Simulation summary

At the r2SCAN level, rhombohedral Ag2Nb4O11(01-12) surface in R-3c, No. 167 (outermost layer 0.5 O (out of AgO), subsurface half a plane of NbO, AgO0.5 (out of AgO) and O, from the bulk band edges) shows an E_vac − E_CBM of 5.38 eV.

At the r2SCAN level, orthorhombic CoNi2(0 1 1) surface in Immm, No. 71 (outermost layer Ni, subsurface Co) shows an on-site magnetic moment μ of the outermost Ni atoms of 0.87 μB and an on-site magnetic moment μ of the outermost Co atoms of 2.08 μB.

At the HSE06 level, the (001) surface of α-Sr2V2O7 in P-1 (ending in O over SrO3, from the bulk band edges) shows an E_vac − E_CBM of 2.40 eV.

According to HSE06, orthorhombic ZrS3(0 1 0) surface in Cmcm, No. 63 (outermost layer 2 S, subsurface Zr, from the bulk band edges) has an E_vac − E_CBM of 4.64 eV.